## outward diffusive transport of S at the mixed Ni–Si termination of NiSi(111), axes b < a < c, 1.3 S atoms/nm², from its most stable site 2.15 to 4.3 Å deep to that up to 2.15 Å deep
r²SCAN+rVV10 on rescaled rev-vdW-DF2 geometries results
remark: not checked against measurements; a host atom moved far off its site; metastable, as a structure with a displaced host atom lies over 1 eV lower; the saddle leads to a state with a displaced host atom; not the effective barrier, as the route passes a lower minimum that would trap the atom
energy of the saddle point relative to the starting site, without zero-point energy: 0.01 eV

## inward diffusion of F at the Al-terminated NiAl(100) surface, the most weakly bound atom of an adsorbed layer of 10.6 F atoms/nm² (7 per cell), with the others left on the surface, from its most stable site up to 2.15 Å deep to that 2.15 to 4.3 Å deep
rev-vdW-DF2 results
remark: not checked against measurements; run without spin, though it may be magnetic; not the effective barrier, as the route passes a lower minimum that would trap the atom
energy of the saddle point relative to the starting site, without zero-point energy: 2.65 eV

## outward diffusion of N at the Si-terminated tetragonal MoSi2(112) surface, the most weakly bound atom of an adsorbed layer of 4.8 N atoms/nm² (4 per cell), with the others left on the surface, from its most stable site 2.15 to 4.3 Å deep to that up to 2.15 Å deep
r²SCAN+rVV10 on rescaled rev-vdW-DF2 geometries results
remark: not checked against measurements; not the effective barrier, as the route passes a lower minimum that would trap the atom
energy of the saddle point relative to the starting site, without zero-point energy: 0.54 eV

## outward diffusion of H at the Si-terminated TaSi2(10-12) surface, 1.0 H atoms/nm², from its most stable site 2.15 to 4.3 Å deep to that up to 2.15 Å deep
RPBE on rescaled rev-vdW-DF2 geometries results
remark: not checked against measurements; not the effective barrier, as the route passes a lower minimum that would trap the atom
energy of the saddle point relative to the starting site, without zero-point energy: 0.38 eV

## O diffusion toward the bulk at the Si-terminated NiSi<sub>2</sub>(111) surface, the most weakly bound atom of an adsorbed layer of 5.9 O atoms/nm² (3 per cell), with the others left on the surface, from its most stable site on the surface to that up to 2.58 Å deep
RPBE on rescaled rev-vdW-DF2 geometries results
remark: not checked against measurements; the layer reconstructs the surface, and other reconstructions may be lower; metastable, as a structure with a displaced host atom lies lower; the saddle leads to a state with a displaced host atom; not the effective barrier, as the route passes a lower minimum that would trap the atom
energy of the saddle point relative to the starting site, without zero-point energy: 1.09 eV

## migration of the O atom deeper into Pd at its (111) surface, the most weakly bound atom of an adsorbed layer of 10.1 O atoms/nm² (6 per cell), with the others left on the surface, from its most stable site up to 2.15 Å deep to that 2.15 to 4.3 Å deep
rev-vdW-DF2 results
remark: not checked against measurements; a host atom moved far off its site; metastable, as a structure with a displaced host atom lies lower; the saddle leads to a state with another adatom moved; not the effective barrier, as the route passes a lower minimum that would trap the atom
energy of the saddle point relative to the starting site, without zero-point energy: 1.39 eV

## outward diffusion of P at the Si-terminated C54-TiSi2(111) surface, axes a < b < c, 1.5 P atoms/nm², from its most stable site 2.15 to 4.3 Å deep to that up to 2.15 Å deep
BEEF-vdW on rescaled rev-vdW-DF2 geometries results
remark: not checked against measurements; the clean surface is partly reconstructed; metastable, as a structure with a displaced host atom lies over 1 eV lower; the saddle leads to a state with a displaced host atom; not the effective barrier, as the route passes a lower minimum that would trap the atom
energy of the saddle point relative to the starting site, without zero-point energy: 0.03 eV

## outward diffusive transport of Cl at the mixed Al–Ru termination of RuAl(110), 1.3 Cl atoms/nm², from its most stable site 2.15 to 4.3 Å deep to that on the surface
RPBE on rescaled rev-vdW-DF2 geometries results
remark: not checked against measurements; metastable, as a structure with a displaced host atom lies lower; the saddle leads to a state with a displaced host atom; not the effective barrier, as the route passes a lower minimum that would trap the atom
energy of the saddle point relative to the starting site, without zero-point energy: 0.49 eV

## outdiffusion of chlorine at the Al<sub>3</sub>Ti(110) surface with Al termination, 1.4 Cl atoms/nm², from its most stable site 2.15 to 5 Å deep to that on the surface
BEEF-vdW on rescaled rev-vdW-DF2 geometries results
remark: not checked against measurements; metastable, as a structure with a displaced host atom lies over 1 eV lower; the saddle leads to a state with a displaced host atom; not the effective barrier, as the route passes a lower minimum that would trap the atom
energy of the saddle point relative to the starting site, without zero-point energy: 0.02 eV

## O diffusion toward the bulk at the Si-terminated CoSi<sub>2</sub>(111) surface, the most weakly bound atom of an adsorbed layer of 10.1 O atoms/nm² (5 per cell), with the others left on the surface, from its most stable site up to 2.58 Å deep to that 2.58 to 5.16 Å deep
rev-vdW-DF2 results
remark: not checked against measurements; the thin clean slab is slightly more stable with its upper planes slid; the layer reconstructs the surface, and other reconstructions may be lower; metastable, as a structure with a displaced host atom lies over 1 eV lower; the saddle leads to a state with a displaced host atom; not the effective barrier, as the route passes a lower minimum that would trap the atom
energy of the saddle point relative to the starting site, without zero-point energy: 0.82 eV

## migration of the H atom deeper into Mo at its (110) surface, the most weakly bound atom of an adsorbed layer of 10.7 H atoms/nm² (6 per cell), with the others left on the surface, from its most stable site up to 2.15 Å deep to that 2.15 to 4.3 Å deep
RPBE on rescaled rev-vdW-DF2 geometries results
remark: not checked against measurements; not the effective barrier, as the route passes a lower minimum that would trap the atom
energy of the saddle point relative to the starting site, without zero-point energy: 0.49 eV

## F out-diffusion at the Ru/Si-terminated CsCl-type RuSi(110) surface, the most weakly bound atom of an adsorbed layer of 5.5 F atoms/nm² (4 per cell), with the others left on the surface, from its most stable site 2.15 to 4.3 Å deep to that on the surface
RPBE on rescaled rev-vdW-DF2 geometries results
remark: not checked against measurements; a host atom moved far off its site; metastable, as a structure with a displaced host atom lies lower; a lower route may have been missed; the saddle leads to a state with a displaced host atom; the saddle leads to a state with another adatom moved; not the effective barrier, as the route passes a lower minimum that would trap the atom
energy of the saddle point relative to the starting site, without zero-point energy: 0.21 eV

## inward diffusion of N at the Si-terminated ZrSi2(021) surface, axes c < a < b, 1.6 N atoms/nm², from its most stable site up to 2.58 Å deep to that 2.58 to 5.16 Å deep
r²SCAN+rVV10 on rescaled rev-vdW-DF2 geometries results
remark: not checked against measurements; a host atom moved far off its site; not the effective barrier, as the route passes a lower minimum that would trap the atom
energy of the saddle point relative to the starting site, without zero-point energy: 1.54 eV

## inward diffusion of F at the stepped Rh(211) surface, 1.4 F atoms/nm², from its most stable site up to 2.15 Å deep to that 2.15 to 4.3 Å deep
r²SCAN+rVV10 on rescaled rev-vdW-DF2 geometries results
remark: not checked against measurements; the slab may have a lower magnetic state; a host atom moved far off its site; the saddle leads to a state with a displaced host atom; not the effective barrier, as the route passes a lower minimum that would trap the atom
energy of the saddle point relative to the starting site, without zero-point energy: 1.50 eV

## subsurface H migration toward the (0001) surface of Ru, the most weakly bound atom of an adsorbed layer of 15.7 H atoms/nm² (9 per cell), with the others left on the surface, from its most stable site 2.15 to 4.3 Å deep to that up to 2.15 Å deep
r²SCAN+rVV10 on rescaled rev-vdW-DF2 geometries results
remark: not checked against measurements; not the effective barrier, as the route passes a lower minimum that would trap the atom
energy of the saddle point relative to the starting site, without zero-point energy: 0.71 eV

## outward diffusion of O at the Ir(100) surface, 1.7 O atoms/nm², from its most stable site 2.15 to 4.3 Å deep to that up to 2.15 Å deep
r²SCAN+rVV10 on rescaled rev-vdW-DF2 geometries results
remark: not checked against measurements; the real surface reconstructs, unlike this one; the saddle leads to a state with a displaced host atom; not the effective barrier, as the route passes a lower minimum that would trap the atom
energy of the saddle point relative to the starting site, without zero-point energy: 1.01 eV

## inward diffusion of F at the Cu(111) surface, 2.0 F atoms/nm², from its most stable site up to 2.15 Å deep to that 2.15 to 4.3 Å deep
rev-vdW-DF2 results
remark: not checked against measurements; the saddle leads to a state with a displaced host atom; not the effective barrier, as the route passes a lower minimum that would trap the atom
energy of the saddle point relative to the starting site, without zero-point energy: 0.51 eV

## F diffusing outward at the Al-terminated γ-phase TiAl(110) surface, indices of the four-atom cell, the most weakly bound atom of an adsorbed layer of 10.2 F atoms/nm² (7 per cell), with the others left on the surface, from its most stable site 2.15 to 5 Å deep to that up to 2.15 Å deep
rev-vdW-DF2 results
remark: not checked against measurements; a whole plane shifted sideways, so it may depend on the slab's size; not the effective barrier, as the route passes a lower minimum that would trap the atom
energy of the saddle point relative to the starting site, without zero-point energy: 0.33 eV